DFT results

formula, space group, functional, cell volume per atom [Å³/atom]
NdOI, P4/nmm, r2SCAN+rVV10, 25.4
Be4Zn2As2Te3, No. 119, r²SCAN, 20.4
Sc5Te6Se2, No. 12, GGA-PBEsol, 27.6
NbMoTcS6, P63/m, r2SCAN+rVV10, 18.4
InGaS2, No. 140, r2SCAN+rVV10, 22.4
GaAl(BO3)2, No. 148, r²SCAN, 8.2
Rb3IrO5, No. 63, r²SCAN, 18.9
YbWO4, No. 60, r²SCAN, 13.2
Ag3AuSiO4, No. 2, r²SCAN, 14.7
Ca4AgZn3, Pmm2, r²SCAN, 26.4
MgTi2B6, No. 12, GGA-PBEsol, 8.7
Mg11Ga18S36, No. 1, r²SCAN, 23.3